DFT results

formula  space group  case  functional  remark  result
ZnInGaO4  R3m  Zr on Zn's site, ordered model, charge +2, no free-carrier scattering, 1e20 defects/cm³  PBEsol (partly with r2SCAN force constants) + T-matrix and Boltzmann transport  the same calculation in r2SCAN missed its lab check on dopants that give free carriers; the defect's scattering is probably a little low; the real, disordered material conducts heat much less well  average phonon-defect relaxation rate 1/τ at 0.5 THz, force-constant change only 0.014 ns⁻¹; average phonon-defect relaxation rate 1/τ at 1.5 THz, force-constant change only 1.6 ns⁻¹
wurtzite GaN  P63mc  W on Ga's site, charge +1, 2 unpaired electrons, no free-carrier scattering, 1e20 defects/cm³  HSE06 (partly with r2SCAN force constants) + T-matrix and Boltzmann transport  the same calculation in r2SCAN missed its lab check on dopants that give free carriers; the defect's scattering is probably a little low; leaves out scattering by the defect's spin or reorientation; from a small supercell, whose images affect the defect strongly  average phonon-defect relaxation rate 1/τ at 1 THz, force-constant change only 0.082 ns⁻¹; average phonon-defect relaxation rate 1/τ at 1.5 THz, force-constant change only 0.46 ns⁻¹; average phonon-defect relaxation rate 1/τ at 2 THz, force-constant change only 1.7 ns⁻¹; average phonon-defect relaxation rate 1/τ at 3 THz, force-constant change only 26 ns⁻¹; average phonon-defect relaxation rate 1/τ at 4 THz, force-constant change only 52 ns⁻¹; average phonon-defect relaxation rate 1/τ at 6 THz, force-constant change only 25 ns⁻¹
4H-carborundum  -  Ta$_{\mathrm{i}}$ center, 4H polytype, charge +3, no free-carrier scattering, 1e20 defects/cm³  HSE06 (partly with r2SCAN force constants) + T-matrix and Boltzmann transport  the same calculation in r2SCAN missed its lab check on dopants that give free carriers; the defect's scattering is probably a little low; from a small supercell, whose images affect the defect strongly  average phonon-defect relaxation rate 1/τ at 2 THz, force-constant change only 0.44 ns⁻¹; average phonon-defect relaxation rate 1/τ at 3 THz, force-constant change only 2.8 ns⁻¹; average phonon-defect relaxation rate 1/τ at 4 THz, force-constant change only 12 ns⁻¹; average phonon-defect relaxation rate 1/τ at 6 THz, force-constant change only 120 ns⁻¹; average phonon-defect relaxation rate 1/τ at 8 THz, force-constant change only 160 ns⁻¹; average phonon-defect relaxation rate 1/τ at 12 THz, force-constant change only 210 ns⁻¹
β-gallia  C2/m, #12  Sr$_{\mathrm{Ga}}$ center, octahedral Ga site, charge -1, no free-carrier scattering, 1e20 defects/cm³  HSE06 (partly with r2SCAN force constants) + T-matrix and Boltzmann transport  the same calculation in r2SCAN missed its lab check on dopants that give free carriers; the defect's scattering is probably a little low; the longest shear waves are probably too slow  average phonon-defect relaxation rate 1/τ at 1 THz, force-constant change only 0.53 ns⁻¹
sphalerite zinc telluride  -  Ge$_{\mathrm{Zn}}$ center, neutral, 1e20 defects/cm³  HSE06 (partly with r2SCAN force constants) + T-matrix and Boltzmann transport  the same calculation in r2SCAN missed its lab check; from a small supercell, whose images affect the defect strongly  average phonon-defect relaxation rate 1/τ at 0.5 THz, force-constant change only 1.7 ns⁻¹; average phonon-defect relaxation rate 1/τ at 1 THz, force-constant change only 200 ns⁻¹; average phonon-defect relaxation rate 1/τ at 1.5 THz, force-constant change only 61 ns⁻¹; average phonon-defect relaxation rate 1/τ at 2 THz, force-constant change only 36 ns⁻¹
wurtzite zinc monoxide  P6$_{3}$mc, #186  Mn$_{\mathrm{Zn}}$ center, neutral, 5 unpaired electrons, 1e20 defects/cm³  PBEsol (partly with r2SCAN force constants) + T-matrix and Boltzmann transport  the same calculation in r2SCAN missed its lab check; leaves out scattering by the defect's spin or reorientation; the longest shear waves are probably too slow  average phonon-defect relaxation rate 1/τ at 0.5 THz, force-constant change only 0.0099 ns⁻¹; average phonon-defect relaxation rate 1/τ at 1 THz, force-constant change only 0.15 ns⁻¹
rutile tin(IV) oxide  -  Be$_{\mathrm{Sn}}$ center, charge -2, Be relaxed off the site, no free-carrier scattering, 1e20 defects/cm³  r2SCAN + T-matrix and Boltzmann transport  this method missed its lab check on dopants that give free carriers; the defect's scattering is probably a little low  average phonon-defect relaxation rate 1/τ at 1.5 THz, force-constant change only 9.4 ns⁻¹; average phonon-defect relaxation rate 1/τ at 2 THz, force-constant change only 110 ns⁻¹; average phonon-defect relaxation rate 1/τ at 3 THz, force-constant change only 120 ns⁻¹; average phonon-defect relaxation rate 1/τ at 4 THz, force-constant change only 94 ns⁻¹; average phonon-defect relaxation rate 1/τ at 6 THz, force-constant change only 130 ns⁻¹; average phonon-defect relaxation rate 1/τ at 8 THz, force-constant change only 110 ns⁻¹
diamond-cubic germanium  -  Co$_{\mathrm{i}}$ center, charge +1, 2 unpaired electrons, no free-carrier scattering, 1e20 defects/cm³  PBEsol (partly with r2SCAN force constants) + T-matrix and Boltzmann transport  the same calculation in r2SCAN missed its lab check on dopants that give free carriers; leaves out scattering by the defect's spin or reorientation; the host's gap nearly or wholly closes in this functional; sensitive to a small gap between the defect's levels  average phonon-defect relaxation rate 1/τ at 0.5 THz, force-constant change only 0.023 ns⁻¹; average phonon-defect relaxation rate 1/τ at 1 THz, force-constant change only 0.43 ns⁻¹; average phonon-defect relaxation rate 1/τ at 1.5 THz, force-constant change only 7.6 ns⁻¹; average phonon-defect relaxation rate 1/τ at 2 THz, force-constant change only 53 ns⁻¹; average phonon-defect relaxation rate 1/τ at 3 THz, force-constant change only 42 ns⁻¹; average phonon-defect relaxation rate 1/τ at 4 THz, force-constant change only 12 ns⁻¹
alpha-aluminium oxide  R-3c, #167  vanadium at the Al position, charge +2, no free-carrier scattering, 1e20 defects/cm³  PBEsol (partly with r2SCAN force constants) + T-matrix and Boltzmann transport  the same calculation in r2SCAN missed its lab check on dopants that give free carriers; the defect's scattering is probably a little low  average phonon-defect relaxation rate 1/τ at 2 THz, force-constant change only 0.46 ns⁻¹; average phonon-defect relaxation rate 1/τ at 3 THz, force-constant change only 2.6 ns⁻¹; average phonon-defect relaxation rate 1/τ at 4 THz, force-constant change only 10 ns⁻¹; average phonon-defect relaxation rate 1/τ at 6 THz, force-constant change only 110 ns⁻¹; average phonon-defect relaxation rate 1/τ at 8 THz, force-constant change only 130 ns⁻¹; average phonon-defect relaxation rate 1/τ at 12 THz, force-constant change only 140 ns⁻¹
diamond cubic Si  Fd-3m  W on Si's site, charge -1, 1 unpaired electron, no free-carrier scattering, 1e20 defects/cm³  HSE06 (partly with r2SCAN force constants) + T-matrix and Boltzmann transport  the same calculation in r2SCAN missed its lab check on dopants that give free carriers; leaves out scattering by the defect's spin or reorientation; from a small supercell, whose images affect the defect strongly; the force constants are rough  average phonon-defect relaxation rate 1/τ at 1 THz, force-constant change only 0.17 ns⁻¹; average phonon-defect relaxation rate 1/τ at 1.5 THz, force-constant change only 0.81 ns⁻¹; average phonon-defect relaxation rate 1/τ at 2 THz, force-constant change only 2.5 ns⁻¹; average phonon-defect relaxation rate 1/τ at 3 THz, force-constant change only 19 ns⁻¹; average phonon-defect relaxation rate 1/τ at 4 THz, force-constant change only 120 ns⁻¹; average phonon-defect relaxation rate 1/τ at 6 THz, force-constant change only 76 ns⁻¹
bixbyite indium sesquioxide  -  Mn$_{\mathrm{In}}$ center, C2-symmetric In site, charge +1, 3 unpaired electrons, no free-carrier scattering, 1e20 defects/cm³  PBEsol (partly with r2SCAN force constants) + T-matrix and Boltzmann transport  the same calculation in r2SCAN missed its lab check on dopants that give free carriers; the defect's scattering is probably a little low; leaves out scattering by the defect's spin or reorientation  average phonon-defect relaxation rate 1/τ at 0.5 THz, force-constant change only 0.014 ns⁻¹; average phonon-defect relaxation rate 1/τ at 1 THz, force-constant change only 0.24 ns⁻¹; average phonon-defect relaxation rate 1/τ at 1.5 THz, force-constant change only 1.3 ns⁻¹; average phonon-defect relaxation rate 1/τ at 2 THz, force-constant change only 5.1 ns⁻¹; average phonon-defect relaxation rate 1/τ at 3 THz, force-constant change only 38 ns⁻¹; average phonon-defect relaxation rate 1/τ at 4 THz, force-constant change only 39 ns⁻¹
zinc blende GeSi  -  Rh$_{\mathrm{Si}}$ center, ordered model, neutral, 1 unpaired electron, 1e20 defects/cm³  PBEsol (partly with r2SCAN force constants) + T-matrix and Boltzmann transport  the same calculation in r2SCAN missed its lab check; leaves out scattering by the defect's spin or reorientation; rough, as its electronic state depends on the k-points; the real, disordered material conducts heat much less well  average phonon-defect relaxation rate 1/τ at 0.5 THz, force-constant change only 0.31 ns⁻¹; average phonon-defect relaxation rate 1/τ at 1 THz, force-constant change only 11 ns⁻¹; average phonon-defect relaxation rate 1/τ at 1.5 THz, force-constant change only 350 ns⁻¹; average phonon-defect relaxation rate 1/τ at 2 THz, force-constant change only 64 ns⁻¹; average phonon-defect relaxation rate 1/τ at 3 THz, force-constant change only 78 ns⁻¹; average phonon-defect relaxation rate 1/τ at 4 THz, force-constant change only 84 ns⁻¹
zinc blende boron nitride  -  H$_{\mathrm{N}}$ center, neutral, H relaxed off the site, 1e20 defects/cm³  r2SCAN + T-matrix and Boltzmann transport  this method missed its lab check  average phonon-defect relaxation rate 1/τ at 3 THz, force-constant change only 1.6 ns⁻¹; average phonon-defect relaxation rate 1/τ at 4 THz, force-constant change only 12 ns⁻¹; average phonon-defect relaxation rate 1/τ at 6 THz, force-constant change only 180 ns⁻¹; average phonon-defect relaxation rate 1/τ at 8 THz, force-constant change only 41 ns⁻¹; average phonon-defect relaxation rate 1/τ at 12 THz, force-constant change only 190 ns⁻¹; average phonon-defect relaxation rate 1/τ at 16 THz, force-constant change only 130 ns⁻¹
zinc blende ZnSe  -  P$_{\mathrm{Se}}$ center, charge -1, no free-carrier scattering, 1e20 defects/cm³  PBEsol (partly with r2SCAN force constants) + T-matrix and Boltzmann transport  the same calculation in r2SCAN missed its lab check on dopants that give free carriers; the defect's scattering is probably a little low  average phonon-defect relaxation rate 1/τ at 0.5 THz, force-constant change only 0.0019 ns⁻¹; average phonon-defect relaxation rate 1/τ at 1 THz, force-constant change only 0.071 ns⁻¹; average phonon-defect relaxation rate 1/τ at 1.5 THz, force-constant change only 2.0 ns⁻¹; average phonon-defect relaxation rate 1/τ at 2 THz, force-constant change only 17 ns⁻¹; average phonon-defect relaxation rate 1/τ at 3 THz, force-constant change only 8.0 ns⁻¹
zinc blende gallium monoarsenide  F-43m, #216  Cr$_{\mathrm{Ga}}$ center, neutral, 3 unpaired electrons, 1e20 defects/cm³  PBEsol (partly with r2SCAN force constants) + T-matrix and Boltzmann transport  the same calculation in r2SCAN missed its lab check; leaves out scattering by the defect's spin or reorientation; rough, as its electronic state depends on the k-points  average phonon-defect relaxation rate 1/τ at 0.5 THz, force-constant change only 3.0 ns⁻¹; average phonon-defect relaxation rate 1/τ at 1 THz, force-constant change only 420 ns⁻¹; average phonon-defect relaxation rate 1/τ at 1.5 THz, force-constant change only 56 ns⁻¹; average phonon-defect relaxation rate 1/τ at 2 THz, force-constant change only 46 ns⁻¹; average phonon-defect relaxation rate 1/τ at 3 THz, force-constant change only 42 ns⁻¹; average phonon-defect relaxation rate 1/τ at 4 THz, force-constant change only 8.5 ns⁻¹
wurtzite aluminium nitride  -  Ti$_{\mathrm{Al}}$ center, charge -1, 2 unpaired electrons, no free-carrier scattering, 1e20 defects/cm³  r2SCAN + T-matrix and Boltzmann transport  this method missed its lab check on dopants that give free carriers; the defect's scattering is probably a little low; leaves out scattering by the defect's spin or reorientation  average phonon-defect relaxation rate 1/τ at 2 THz, force-constant change only 0.56 ns⁻¹; average phonon-defect relaxation rate 1/τ at 3 THz, force-constant change only 3.9 ns⁻¹; average phonon-defect relaxation rate 1/τ at 4 THz, force-constant change only 39 ns⁻¹; average phonon-defect relaxation rate 1/τ at 6 THz, force-constant change only 100 ns⁻¹; average phonon-defect relaxation rate 1/τ at 8 THz, force-constant change only 98 ns⁻¹; average phonon-defect relaxation rate 1/τ at 12 THz, force-constant change only 77 ns⁻¹